DFT results

Compound & System & Functional & Remark & E(+1/0) − E$_{V}$, with E$_{V}$ of Si$_{0.25}$Ge$_{0.75}$ [eV] \\
\hline
interstitial H near the interface of SiO2 on relaxed Si0.25Ge0.75(001) & 0.4 Å into the Si$_{0.25}$Ge$_{0.75}$ from interface 1, 2 Si neighbours at charge +1, 1 Si at charge -1 & HISS & one site in one model; a metastable level in HSE06; the same calculation in HSE06 missed its lab check & 0.90 \\